When substitutional Te on the Se site in a sheet of NbSSe (1 out of 12) is calculated with PBEsol (remark: doubtful: the average over energy may be far from the value at the Fermi level itself, and can even change the other way), the mean density of states in a window of roughly ±0.4 eV centred on E_F is 0.676 states/eV per atom.
In the lab, Co (Fm-3m) shows a mean surface energy of 1.95 J/m² (solid at melting point). We ran PBE on the (111) surface of Co (Fm-3m) (4.0 Å film) (remark: doubtful) and found that its surface formation energy is 2.4 J m-2.
We ran PBEsol on a nanosheet of MoWS4 and found that its cell parameter a is 3.144 Å, its unit-cell edge length b is 5.445 Å and its thickness excluding van der Waals radii is 3.127 Å.
We ran PBE on Sn3SrBa2O9 (P-3m1) (remark: doubtful) and found that its directional harmonic mean hole mass ⟨1/m_h*⟩⁻¹ is 1.009 m0.
Experiment gives FeF3 (R-3c) an ordered moment of 4.45 μB (rhombohedral, for Fe, neutron diffraction). When rhombohedral iron(III) fluoride is calculated with PBEsol (remark: not the ground state), the maximum local spin moment is 4.214 μB.
When a (110)-oriented zincblende boron phosphide surface (F-43m) (16.1-Å-thick slab) is calculated with PBEsol, the ionization potential is 5.5 eV.
We ran PBEsol on the neutral Ni vacancy (next to 6 Fe and 6 Ni) in FeNi (Fmmm) (cell size N_atoms = 32) and found that its average outward breathing displacement of the defect's nearest neighbours is -0.028 Å and its largest displacement magnitude among host-lattice atoms is 0.068 Å.
When substitutional Sc on the Zr site in ZrBeB (P-6m2) (1 out of 8) is calculated with r²SCAN, the cell parameter a is 3.411 Å, the lattice parameter c is 3.505 Å, the mean dopant-site bond length (CN = 12) is 2.651 Å and the relative change in mean atomic volume is 0.164 %.